Calculated properties

When a Ga vacancy with added 3 H near the interface of amorphous Al2O3 on amorphous InGaZnO4 (2.2 Å into the amorphous InGaZnO4 from interface 1) is calculated with HISS (remark: one site in one model; an unsure charge correction; the passivant doesn't stay bonded at the defect; the defect moves or rebonds away from this site; its depth differs with its charge; not checked against measurements), the energy required to remove 3 H as free atoms, with EF at the CBM of amorphous InGaZnO4 is 9.81 eV.
We ran r²SCAN-D4//ωB97X-D3(BJ) on the product complex of the gas-phase ligand exchange Ir(acac)(cod) + Al(CH3)2Cl → Ir(cod)Cl + Al(acac)(CH3)2 (singlet; acac: acetylacetonate, cod: 1,5-cyclooctadiene) (remark: not checked against measurements) and found that its 298 K enthalpy referenced to the isolated reactants is -163.5 kJ mol⁻¹.
When interstitial Ir in wurtzite GaN (P63mc) (charge +2, spin 1/2, about Cs symmetry) is calculated with r²SCAN on HSE06 geometries (remark: this charge is never the stable one), the spin population summed over all Ga atoms is 0.03 electrons, the spin population summed over all Ir atoms is 0.49 electrons and the spin population summed over all N atoms is 0.48 electrons.
We ran harmonic transition-state theory on RPBE//rev-vdW-DF2 on MoO2I2* → MoOI2* + O* on Mo(110) already carrying 5.3 × 10¹⁴ I adatoms/cm² (1.12 nm² cell) (remark: the barrier may be too high, as the path starts above the reactants' lowest state; the layer rearranges into a higher form than its reference, and a lower one may exist; may be too fast, as any rise to the separated fragments isn't counted) and found that its common logarithm of the reaction probability per surface collision from the gas phase at 300 °C, layer blocking not included is -12.4.
When the elementary step *N2H4 → 2 *NH2 on Ir(111) in the presence of 2.9 preadsorbed PF3 species per nm² (1.03 nm² cell) is calculated with RPBE//rev-vdW-DF2 (remark: not checked against measurements), the reaction energy for separately adsorbed reactants and products is -0.91 eV.
We ran PBEsol on interstitial C next to a vacancy of Si in TiSi2 (Fddd) (with a the shortest axis and c the longest) (remark: not checked against measurements) and found that its E_f − E_f(C_Si) is 0.11 eV, its relative formation energy of C (most stable site = 0) under extreme Ti-rich conditions, at which a native defect forms at no energy cost is 0.45 eV, its relative formation energy of C (most stable site = 0) under extreme Si-rich conditions, at which a native defect forms at no energy cost is 2.21 eV and its E_f − E_f,min for C sites at mid-range chemical potentials is 1.33 eV.
We ran rev-vdW-DF2 on the band of the antisymmetric Hf-O stretch of O bonded to two Hf (one mode per cell) at the reacting site before the step O-HfCl3* + H2O → O-HfCl2(OH)* + HCl (earlier: HfCl4 binds at O-H and loses Cl as HCl) on amorphous HfO2 surface with 6.7 OH groups per nm² (1.2 nm² cell) (remark: such values missed their lab check in r2SCAN+rVV10; one small patch, and a learned potential made the glass) and found that its harmonic frequency is 782 cm^-1.
When a single Ta adatom on the Pt(100) surface is calculated with transition-state theory on r²SCAN+rVV10 (remark: this method missed its lab check on barriers; the adatom is metastable, as it's lower once it enters or rearranges the surface; the prefactor is assumed, and may be tenfold off; only a scale, as the barrier is under 3 kT), the exchange frequency per pathway with a surface atom at 400 °C is 2e+11 s⁻¹.
We ran PBEsol ΔSCF on r²SCAN+rVV10 geometries on a C atom (in CH3; bonded to 3 H, and to Si of the surface; one of 2 alike) of reacted AlMe2(OiPr) (split into Al (on N), 2 × CH3 (on Si) and C3H7O (on Si)) on β-Si3N4 (0001) surface without adsorbates (coverage 0.67 per nm²) (remark: not checked against measurements; the surface is metastable, as it has a lower form; other products may be lower) and found that its C 1s core-level shift (CLS) referenced to C coordinated by 3 H and Al in the free Al(CH3)2(OiPr) molecule is -0.12 eV.
We ran r2SCAN on polar orthorhombic (Pca21) ZrO2 with Sn on 6.25% of the cation sites (clamped to the polar phase's (001) plane at -2% biaxial strain, in its own lowest orientation, one quasi-random Zr30Sn2O64 cell) (remark: not checked against measurements) and found that its min(apc, bpc, cpc) is 4.966 Å, its intermediate pseudo-cubic cell parameter is 5.191 Å and its longest pseudocubic axis is 5.316 Å.
When an oxygen vacancy near the a-SiO2/β-Ga2O3(010) interface (2.4 Å into the β-Ga2O3 from interface 1, at a site bonded to 4 Ga) is calculated with TASK (remark: one site in one model; the same calculation in HSE06 missed its lab check), the U_eff (q = +1) is -0.76 eV.
When Cu at the Ga position in Ga7AlAs8 (F-43m, #216) (an ordered alloy, on the 4a site with 4 As neighbours at a mean 2.46 Å) is calculated with r2SCAN, the Bader charge of the Cu atom in charge state 0 is 0.28 e, the Bader charge of the Cu atom in charge state -1 is 0.26 e and the Bader charge of the Cu atom in charge state -2 is 0.20 e.
When Cd replacing Ti at the peak of the γ-surface path for a 1/3[-12-10] displacement on (10-10) in titanium (P63/mmc, #194) is calculated with r2SCAN (remark: not checked against measurements; this method probably overstates the magnetism), the segregation energy at the site closest to the fault plane (negative = bound) is -0.140 eV and the E_seg at the most stable site near the fault, negative for binding is -0.204 eV.
When crystalline AlP (F-43m) containing 6.25 Si_Al impurities per hundred Al sites (1.5×10²¹ cm⁻³) (periodic array of neutral dopants, at the undoped r2SCAN lattice, no spin-orbit coupling) is calculated with HSE06 on r²SCAN geometries (remark: not checked against measurements), the v_doped/v_undoped (band velocity at the Fermi surface, supercell folding corrected) is 0.96, the retained spectral weight (unfolded band, Fermi surface) is 94 %, the silicon admixture in the band at the Fermi energy is 8.6 % and the fraction of the band on the replaced host atom prior to doping, at the Fermi surface is 3.6 %.
We ran r²SCAN+rVV10 on the isolated Nb adatom on Ag(111) at an A step (square microfacet) (remark: this method missed its lab check on metal adatoms; one such structure, met by chance) and found that its adsorption energy relative to the gas-phase atom after incorporation into or restructuring of the surface is -4.014 eV.
We ran HSE06 on a B-substituted Si dangling bond back-bonded to two C and one N near the interface between nitrided SiO$_2$ and 4H-SiC(11$\bar{2}$0) (0.7 Å into the 4H-SiC from interface 2) (remark: one site in one model; this method missed its lab check) and found that its a_iso (11B, atom with the most spin, q = -1) is 41.7 MHz.